Calculated properties

Calculations on the reaction Ta(NH3)Cp(CO)* → Ta(NH2)Cp(CO)* + H* on N-terminated ε-TaN(10-11) with harmonic transition-state theory on r2SCAN+rVV10//rev-vdW-DF2 (remark: the same calculation in rev-vdW-DF2 missed its lab check on barriers; the barrier may be far too high, as the path may not begin at the reactant's lowest pose) yield a log10(kf/s⁻¹) at 200 °C of 3.1, a log10(kf/s⁻¹) at 300 °C of 4.9, a log10(kf/s⁻¹) at 400 °C of 6.2 and a base-10 logarithm of the per-site reverse rate constant in s⁻¹ at 300 °C and unit coverages of -8.5. Calculations on wurtzite ZnO with 4.17% Na and 4.17% Y on the cation sublattice (zero stress, single Zn44Na2Y2O48 SQS, monodomain state) with HSE (remark: not checked against measurements) yield an elastic constant C11 of 197 GPa, an elastic constant C12 of 115 GPa, an elastic constant C13 of 101 GPa, an elastic constant C33 of 184 GPa and an elastic constant C44 of 41 GPa. With ωB97X-D3(BJ), we obtain for gaseous ReH⁺ (sextet, cation of: rhenium monohydride) a net atomic charge of rhenium in the Hirshfeld scheme of 0.98 e, a net atomic charge of hydrogen in the Hirshfeld scheme of 0.02 e, a Hirshfeld spin density on Re of 4.99 and a Hirshfeld spin density on H of 0.01. Calculations on the gas-phase dissociative ionization e⁻ + SiMeCl2 → SiMeCl + Cl⁺ + 2 e⁻ with B2GP-PLYP-D3(BJ)//ωB97X-D3(BJ) (remark: not checked against measurements) yield a thermochemical threshold Eth(0 K) of 16.26 eV. Calculations on an In atom (neighbours O at 2.03, 2.09, 2.11, 2.22 and 2.26 Å; nearest metal Zn at 3.07 Å; 2.07 Å from the defect) at an O vacancy (charge +2; the missing O was bonded to 3 In; nearest metals In at 2.1 Å, In at 2.2 Å, In at 2.2 Å, Zn at 3.0 Å and In at 3.2 Å) in InGaZnO4 in the amorphous state with r2SCAN ΔSCF (remark: not checked against measurements; a learned potential made the glass; without the cell's charged background, about 0.2 eV higher per unit of positive charge) yield a ΔBE(In 3d) relative to the In mean in the defect-free film of 0.27 eV. Calculations on a free-standing ZrO2 slab (parent phase: antipolar orthorhombic Pbca, orientation: (100), cation layers: 6) (2 adsorbed NH3 per face per 27 Å² surface unit cell, indices based on a 10.1 × 5.3 × 5.1 Å unit cell) with HSE06 on r2SCAN+rVV10 geometries (remark: not checked against measurements; sensitive to the arrangement of H; the k-mesh can miss a band edge) yield an ionisation potential averaged over the two faces of 5.32 eV. Calculations on the dissociation of adsorbed CH3CH2C into adsorbed CH3CHC and H on the N/Ti-terminated TiN(100) surface with RPBE//rev-vdW-DF2 yield an ETS − EIS, with the adsorbed reactant as initial state of 0.93 eV. Calculations on the aqueous [In(C4H5NO4)(H2O)4]⁺ ion (capped trigonal prismatic, singlet, ligand bound by 1 amine N and 2 carboxyl O; ligand, in any protonation state: iminodiacetate) with B3LYP-D4/C-PCM with no outer waters yield a shortest distance from In to a coordinated carboxyl O atom of 2.186 Å, a greatest interatomic distance between indium and a carboxyl oxygen bonded to it of 2.203 Å, an In–N(amine) bond length of 2.328 Å, a shortest In–O(aqua) bond length of 2.272 Å and a maximum In–O(water) bond length of 2.307 Å. With PBEsol ΔSCF on HSE06 geometries, we obtain for a Si atom (bonded to 4 O at 1.60 to 1.64 Å; 4.0 Å from the defect's centre; 1.4 Å into the amorphous SiO2 from the Si/SiO2 interface at the channel's upper face) at a Si dangling bond (backed by three Si, a centre of the Pb family) (charge 0; spin moment 1 μB; 0.9 Å into the Si from the Si/SiO2 interface at the channel's upper face) in a stack of HfO2/SiO2/(110) Si heterostructure (remark: atoms' shifts narrowly missed their lab check; one small model of the interface; the mean of any spin-split line; the frozen core made Si's shifts 12% too large in test molecules) a defect-induced shift in the Si 2p binding energy of the same atom of 0.05 eV. Calculations on wurtzite AlN with 8.33% Ca and 8.33% Si on the cation sublattice ((0001)-oriented film at +3% biaxial strain, single Al40Ca4Si4N48 special quasirandom structure, lowest unconstrained polarization-switching path found for 48 formula units) with GGA-PBEsol (remark: not checked against measurements) yield a ferroelectric switching barrier of 65.3 meV per formula unit. Calculations on Mg on Si's site next to a vacancy of N in β-Si3N4 (P63/m) (on the N site with 3 Si neighbours at a mean 1.73 Å, net spin 0 μB at charge +1 and 1 μB at charge 0) with HISS (remark: one charge is never the lowest (negative U); such barriers missed their lab check, and real ones can be far lower) yield a non-radiative electron-capture barrier by Marcus theory, starting from charge state +1 of 0.69 eV, a classical thermal barrier for hole capture from the 1D configuration-coordinate model, starting charge state 0 of 0.03 eV and a Marcus barrier for hole capture in charge state 0 of 0.01 eV. With r2SCAN with a full core hole, we obtain for an O atom (neighbours Ga at 1.84 Å (which has 4 O), In at 2.19 Å (6 O), In at 2.28 Å (6 O), Zn at 2.35 Å (5 O); 2.68 Å from the defect) at an O vacancy (charge +2; the missing O was bonded to 2 In and 1 Zn; nearest metals Zn at 2.2 Å, In at 2.3 Å, In at 2.7 Å, Zn at 3.2 Å and In at 3.3 Å) in In-Ga-Zn oxide (amorphous, 5:1:3 metal atomic ratio) (smeared by 1 eV, energy axis anchored to the peak position measured for ZnO) (remark: not checked against measurements; a learned potential made the glass) an O K-edge XAS peak cross-section (1st of 2 peaks) of 1.45 Mb and an O K-edge XANES peak height (absolute cross section, 2nd of 2 peaks) of 0.66 Mb. With PBE0-D3(BJ) on r2SCAN+rVV10 geometries, we obtain for the reaction Si-N + H2O → Si-OH + H-N of one molecule with one Si-N bond in amorphous Si2N2O (at one 1.87 Å bond picked for a low product, with the attacked Si bonded to 1 O and 3 N, and the leaving N to 3 Si at angles of 89° and 153° to the bond) (remark: a learned potential made the glass; the highest of 2 saddles; a higher saddle may lie on the way) a computed Eg (Γ point, TS) of 5.11 eV. Calculations on the gas-phase insertion RhCl(PF3)2 + SiH2 → Rh(SiH2Cl)(PF3)2 with ωB97X-D3(BJ) yield a Hirshfeld (stockholder) charge of rhodium in the product of 0.05 e and a Hirshfeld (stockholder) charge of silicon in the product of 0.19 e. Calculations on C_Ti in anatase titanium(IV) oxide with DD-RSH-CAM (remark: the carriers may be the host's own; a charge may not be stable) yield a (4+/3+) transition level above the valence band of 1.23 eV and a (4+/3+) transition level below the conduction band of 3.43 eV. Calculations on the reaction CH3CH* → CH2CH* + H* on Al-terminated Al3Ta(110) with harmonic transition-state theory on r2SCAN+rVV10//rev-vdW-DF2 (remark: the same calculation in rev-vdW-DF2 missed its lab check on barriers) yield a log10(kf/s⁻¹) at 200 °C of 0.9, a log10(kf/s⁻¹) at 300 °C of 2.9, a log10(kf/s⁻¹) at 400 °C of 4.4 and a base-10 logarithm of the per-site reverse rate constant in s⁻¹ at 300 °C and unit coverages of 8.2. With r2SCAN+rVV10//rev-vdW-DF2, we obtain for the conversion of acac* and O* into CH3C(O)CHC(CH2)O* and OH* over Mo(321) (acac: acetylacetonate) (remark: not checked against measurements) a ΔE_rxn (species adsorbed separately) of 0.08 eV. Calculations on a single In adatom on Cu(111) with r2SCAN+rVV10 (remark: this method missed its lab check on barriers) yield an Ed (hopping, easiest direction) of 0.031 eV. Calculations on the band of the bend of SiH bonded to Ge and two Si (2 modes per cell) at the reacting site after the step SiH4(g) → SiH3* + H* (at the two atoms of one dimer (bare Si and bare Si)) on clean Si0.75Ge0.25(001)-2×1 (2.4 nm² per periodic cell) with GGA-PBEsol (remark: the product may have lower forms) yield an intensity-weighted centroid of the harmonic frequencies of 580 1/cm. With PBEsol (partly with r2SCAN force constants) + T-matrix and Boltzmann transport, we obtain for Mg_Ge in germanium (Ge) (BTE-RTA, T = 300 K, q = -2, n_def = 1e20 cm⁻³, carrier-phonon scattering not included) (remark: the same calculation in r2SCAN missed its lab check on dopants that give free carriers; the host's gap nearly or wholly closes in this functional; sensitive to a small gap between the defect's levels) a 50% accumulation frequency of the lattice thermal conductivity of 0.93 THz and a phonon MFP Λ at κ_cum/κL = 50% of 640 nm. Calculations on the gas-phase dissociative ionization e⁻ + InCpMe → InMe⁺ + Cp + 2 e⁻ with CCSD(T)//ωB97X-D3(BJ) (remark: not checked against measurements) yield a thermochemical threshold Eth(0 K) of 8.61 eV. Calculations on the gas-phase reaction WO2Cl2 + SiH4 → WO2HCl + SiH3Cl with ωB97M-V//PBE0-D3(BJ) (remark: not checked against measurements) yield a heat of reaction at 298 K (ΔH, negative if exothermic) of 35.8 kJ/mol, a G(products) − G(reactants) at 298 K and 1 bar of 29 kJ/mol, a G(products) − G(reactants) at 500 K and 1 bar of 24 kJ/mol and a G(products) − G(reactants) at 700 K and 1 bar of 19 kJ/mol. With optB88-vdW//rev-vdW-DF2, we obtain for AlHCl2 on W(110) (remark: the same calculation in rev-vdW-DF2 missed its lab check) a binding energy to the surface (negative if bound) of -2.87 eV and an E_form (ref. Al(s), HCl(g), H2(g)) of -4.78 eV. Calculations on wurtzite-structure GaN with 33.3% of its cation sites occupied by Y ((0001) film, -3% biaxial strain, one Ga32Y16N48 SQS) with r²SCAN (remark: the same calculation in r2SCAN+rVV10 missed its lab check) yield an ε∞ (E ⊥ c) of 5.94 and an electronic dielectric constant along [0001] of 6.06.